r2SCAN meta-GGA run on PdPb2 in I4/mcm finished: states at Fermi level with spin-orbit coupling = 0.51 per eV per atom
r2SCAN meta-GGA run on FeSbTe in P2_1/c finished: electrons per atom (filled shells, Te 5s) = 1.8, band centre from the Fermi level (filled shells, Te 5s) = -12.23 eV, electrons per atom (filled shells, Te 5p) = 4.2, band centre from the Fermi level (filled shells, Te 5p) = -4.03 eV
r2SCAN+rVV10 run on C12H19BiN2O4S in Pc finished: electron density of states mass = 4.6 m_e, effective density of conduction states at 300 K = 2.5e+20 per cm³, distance to the next conduction band = 0.00 eV, hole mass = 8.6 m_e, hole density of states mass = 6.5 m_e, effective density of valence states at 300 K = 4.1e+20 per cm³
r2SCAN meta-GGA run on CaTiVIr2 in I-4m2 finished: unscreened plasma energy of free electrons = 3.21 eV, lowest plasmon = 12.61 eV, sunlight absorbed by an opaque piece = 50 %, daylight through a 10 nm film = 30 %, width of hyperbolic range = 0.00 eV, mean interband ε2 from 800 to 2500 nm = 30
r2SCAN meta-GGA run on Ba2Sr3Ga5Sn in P-6m2 finished: electrons per atom (filled shells, Sn 5s) = 1.7, band centre from the Fermi level (filled shells, Sn 5s) = -6.56 eV, electrons per atom (filled shells, Sn 5p) = 4.3, band centre from the Fermi level (filled shells, Sn 5p) = -1.13 eV
r2SCAN+U run on CaLaMn2O6 in P2_1/m finished: calculated band gap = 0.00 eV
r2SCAN meta-GGA run on ZnGa15 in P-6m2 finished: volume = 18.5 Å³/atom
r2SCAN meta-GGA run on ZrCuInGa in Pmmm finished: resistivity times mean free path along worst axis = 24.1 ×10⁻¹⁶ Ω m²
r2SCAN meta-GGA run on ScAuSi in P-6m2 finished: elastic constant (C11) = 252 GPa, elastic constant (C12) = 114 GPa, elastic constant (C13) = 63.5 GPa, elastic constant (C33) = 173 GPa, elastic constant (C44) = 79.8 GPa
r2SCAN+rVV10 run on BaLa2CuS4 in Cmcm finished: permittivity at 633 nm (ε1) = 5.2, permittivity at 633 nm (ε2) = 1.1
r2SCAN shifted to the HSE06 gap run on Li2Ca2P6O18·8H2O in P-1 finished: onset of direct absorption at 1 per μm = 7.79 eV, calculated onset above band gap = 0.45 eV, onset of direct absorption at 10 per μm = 9.12 eV, direct absorption at 589 nm = 0.00 per μm, efficiency of an ideal solar cell 0.5 μm thick by direct absorption = 0.0 %
r2SCAN+rVV10 run on Nb2IrS6 in C2/m finished: unscreened plasma energy of free electrons = 2.15 eV, least unscreened plasma energy over polarisations = 0.32 eV, lowest plasmon = 21.62 eV, interband onset = 0.34 eV, sunlight absorbed by an opaque piece = 66 %, daylight through a 10 nm film = 47 %